Crystal; System; Method; Remark; Result
P_Si near the interface of SiO₂ with the polar (0001) and (000-1) faces of 4H-SiC; 2.3 Å into the amorphous SiO2 from interface 2, the C face, (000-1), of 4H-SiC against SiO2, at a site bonded to 1 C + 3 O; HSE06; one site in one model; "net magnetic moment (spin only) in charge state -1 0.00 μ_B; shortest bond length of the P atom, to O, charge state -1 1.609 angstrom; net atomic charge on the P atom from IAO population analysis, charge state -1 1.30 e"
Si on Hf's site near the interface of monoclinic HfO2(001) on amorphous SiO2; 3.9 Å into the monoclinic HfO2 from interface 1, at a site bonded to 7 O; HSE06; one site in one model; "net magnetic moment (spin only) in charge state -1 1 μ_B; shortest bond length of the Si atom, to O, charge state -1 1.658 angstrom; net atomic charge on the Si atom from IAO population analysis, charge state -1 1.29 e; max. Hirshfeld spin per atom (Si, q = -1) 0.57 μ_B"
a Ga vacancy near the interface of Si3N4 on the polar faces of Al0.25Ga0.75N; 5.8 Å into the Al0.25Ga0.75N from interface 1, the metal face, (0001), of Al0.25Ga0.75N against Si3N4, at a site bonded to 4 N; HSE06; one site in one model; "net magnetic moment (spin only) in charge state -1 2 μ_B; R_min(N-N) across the vacancy (charge -1) 3.41 angstrom; max. Hirshfeld spin per atom (N, q = -1) 0.75 μ_B"
a Si vacancy near the interface of Si2N2O on Si(001); 3.5 Å into the Si from interface 1, at a site bonded to 4 Si; HSE06; "one site in one model; a broken-symmetry spin state"; "net magnetic moment (spin only) in charge state 0 0.00 μ_B; R_min(Si-Si) across the vacancy (charge 0) 3.86 angstrom; max. Hirshfeld spin per atom (Si, q = 0) 0.51 μ_B"
interstitial O near the a-SiO₂/a-InGaZnO₄ interface in structure model 2; 6.3 Å into the amorphous InGaZnO4 from interface 2, bonded to 1 Ga + 1 In + 1 Zn at charge +2, bonded to 1 Ga + 1 In + 1 Zn at charge -2; HSE06; one site in one model; "net magnetic moment (spin only) in charge state +1 1 μ_B; closest-neighbor bond length of the O atom, to another O, charge state +1 1.316 angstrom; net atomic charge on the O atom from IAO population analysis, charge state +1 -0.36 e; max. Hirshfeld spin per atom (O, q = +1) 0.57 μ_B"
oxygen vacancy near the a-HfO₂/a-Al₂O₃ interface; distance to interface 1 = 5.5 Å, in a-HfO₂, Hf coordination number 3; HSE06; one site in one model; "net magnetic moment (spin only) in charge state +1 1 μ_B; R_min(Hf-Hf) across the vacancy (charge +1) 3.69 angstrom; max. Hirshfeld spin per atom (Hf, q = +1) 0.50 μ_B"